Calculated properties

* metathesis reaction IrH3F3 + SiH4 → IrH4F2 + SiH3F in the gas phase: ωB97X-D3(BJ) (remark: a species has a lower, rearranged form; a species is a high-lying quartet, not what would really form) R_Ir–F (reacting bond in reactant 1) 1.91 Å, Mayer bond order (MBO) of the reactive Ir–F bond in the first reactant 0.81, Hirshfeld charge of Ir in the first reactant 0.54 e
* cell of 16 ZnO formula units in the NaCl structure with 1 Be substituting for Zn, stress-free, space group R3m, pseudocubic axes a ≤ b ≤ c: r²SCAN+rVV10 (remark: not checked against measurements) lattice parameter a 4.251 Å, b lattice parameter 4.251 Å, unit-cell edge length c 4.251 Å, unit-cell volume per formula unit (V/Z) 19.21 Å³, maximum angular distortion of the unit cell from 90° 0.3 °
* A-La2O3, O–Zr defect pair (O(i)–Zr(La)), in its lowest form at each charge: DFT (r2SCAN) (remark: not checked against measurements) min eig(P_ij), elastic dipole tensor, q = +1, E_F − E_VBM = 0 (positive for expansion) -4.1 eV, second-largest principal value of the elastic dipole tensor P_ij at q = +1 with the Fermi level at the valence band edge (positive sign for expansion) -1.1 eV, largest principal value of the elastic dipole tensor in charge state +1 with the Fermi level at the VBM (positive for lattice expansion) 8.4 eV
* α-cristobalite SiO2(101) with 4.9 single silanols per nm², band of the symmetric C-H stretch of CH3 bonded to Si (3 modes per cell) at the reacting site after the step O-H* + SiMe3(NMe2) → O-SiMe3* + HNMe2, 1.6 nm² cell: DFT (PBEsol) (remark: such values missed their lab check in r2SCAN+rVV10; the product may have lower forms) intensity-weighted band centre (harmonic) 2933 cm-1
* (Sb, Li) co-doped TiO2 in the α-PbO2 structure (3 Sb and 1 Li on Ti sites per 16 f.u.), lowest arrangement found, stress-free, space group C2: r²SCAN+rVV10 (remark: not checked against measurements; the α-PbO2-type cell's phonons weren't tested) smallest unit-cell parameter 4.564 Å, median of the lattice constants a, b and c 4.941 Å, largest unit cell length 5.533 Å, unit-cell volume per formula unit (V/Z) 31.19 Å³, maximum deviation of the atoms from their ideal crystallographic positions 0.15 Å
* aminated monoclinic HfO2(001) with 3.8 bridging NH2 and 3.8 bridging OH per square nanometre, band of the Hf-O stretch of O bonded to Hf and Mo (mixed with the skeletal bend at Mo bonded to Cl, N and four O; the lower in wavenumber of 2 such; one mode per cell) at the reacting site after the step N-H* + MoO2Cl2 → N-MoO2Cl* + HCl, 1.1 nm² cell: DFT (PBEsol) (remark: the product may have lower forms) mean bond distance of the stretching bonds 2.196 Å
* the product complex of the gas-phase abstraction Ru(C2H5)Cp(CO)2 + O → Ru(CH3CH)Cp(CO)2 + OH, triplet: PBE0-D3(BJ)//ωB97X-D3(BJ) (remark: not checked against measurements) enthalpy relative to the separated reactants at 298 K -66.5 kJ/mol
* amorphous InZnO_x (In/Zn = 1/3), O atom (neighbours Zn at 1.93 Å (which has 4 O), Zn at 1.98 Å (4 O), Zn at 2.03 Å (4 O), In at 2.25 Å (5 O)), defect-free, quenched sample 7: HSE06 ΔSCF on r²SCAN geometries (remark: not checked against measurements; a learned potential made the glass) core-electron binding energy shift ΔCEBE of O 1s from the O mean in the defect-free film 0.45 eV
* nickel at the Mo(110)//bcc Ta(110) coincidence interphase boundary, one solute atom per 0.63 nm², matched at 9:8 surface cells, rotated by 19.5°, Ta strained by 1.1% and 1.1%: DFT (r2SCAN) (remark: this method missed its lab check; an idealized interface, with no sites tried inside the Ta; an atom of the conductor has entered the other material) Rice-Wang change in cleavage work per impurity atom (negative when embrittling), impurity left on the Ta side of the cleaved interface -0.88 eV, segregation-induced change in ideal work of fracture per unit area, solute ending up on the Ta fracture surface -0.22 J/m^2
* amorphous InGaO_x (In/Ga = 1/5), O atom (bonded to 3 In and 1 Ga at 1.88 to 2.44 Å), defect-free, quenched sample 7: r²SCAN with semicore states (remark: such values missed their lab check; a learned potential made the glass) NQCC C_Q for ¹⁷O 3.15 MHz
* Al1 N1, Ti–Ge defect pair (TiAl–GeAl), charge +1, spin 1/2, about Cs symmetry, nucleus: Ge with 4 N at 1.86 to 1.89 Å, part of the defect, 3.24 Å from the atom with the most spin: hybrid DFT (HSE06) (remark: the isotropic part lacks core polarization) ⁷³Ge isotropic HF parameter a -19.0 MHz, anisotropic ⁷³Ge hyperfine coupling constant b (A∥ = a + 2b) -0.78 MHz
* bixbyite In2O3 [Ia-3], Os on In's site, on the In site with 6 O neighbours at a mean 2.19 Å, net spin 2 μB at charge +3 and 3 μB at charge +2, in a metastable form at charge +2: DFT (r2SCAN) (remark: such values missed their lab check) Franck–Condon shift d_FC in charge state +3, from the geometry of charge state +2 0.78 eV, Huang–Rhys factor S for relaxation in charge state +3 from the geometry of charge state +2 21, 1D effective phonon energy ħΩ, charge +3, +3/+2 CCD 32 meV, Franck–Condon shift d_FC in charge state +2, from the geometry of charge state +3 0.92 eV, Huang–Rhys factor S for relaxation in charge state +2 from the geometry of charge state +3 24, 1D effective phonon energy ħΩ, charge +2, +3/+2 CCD 33 meV
* Ru(0001), with a quarter layer of O in hcp hollows (2×2), band of the bend of CH bonded to two C and Ru (mixed with the C-C stretch of CH bonded to two C and Ru; the 3rd highest in wavenumber of 5 such; 6 modes per cell) at the reacting site after the step RuCp2 → C10H9Ru* + H* (RuCp2 dissociates at a C-H bond of a ring), 1.0 nm² cell: rev-vdW-DF2 (remark: such values missed their lab check in r2SCAN+rVV10; the product may have lower forms) intensity-weighted band centre (harmonic) 990 cm-1
* a free-standing (10-10) film of 6 cation layers cut from wurtzite (P63mc) ZnO, 2×1 cell, bare, doped with 2 N for O and 1 O vacancy per 34 Å² cell, dopants in the outermost cation layer: PBEsol on r²SCAN+rVV10 geometries (remark: the same calculation in r2SCAN+rVV10 missed its lab check; unsure, as the film's gap is nearly or fully closed in r2SCAN+rVV10 with the dopants in the middle) segregation energy relative to the middle of the film (negative if favorable) -0.719 eV per N
* F at the coincidence heterointerface of Cu(111) on Si-terminated 3C-SiC(111), one solute atom per 0.72 nm², matched at 13:9 surface cells, rotated by 13.9°, SiC strained by -1.4% and -1.4%: RPBE (remark: not checked against measurements; an idealized interface, with no sites tried inside the SiC) E_seg,min (from a bulk Cu substitutional site, negative if bound) -2.25 eV
* N1 V2 [P-31m, trigonal], K atom occupying a vanadium lattice site (K(V)), rich limits set by the pure elements or spontaneous vacancies, ignoring other compounds: DFT (r2SCAN) (remark: not checked against measurements) defect formation energy of dissolved K, V-rich chemical potentials, bulk K reference 7.18 eV, defect formation energy of dissolved K, N-rich chemical potentials, bulk K reference 5.53 eV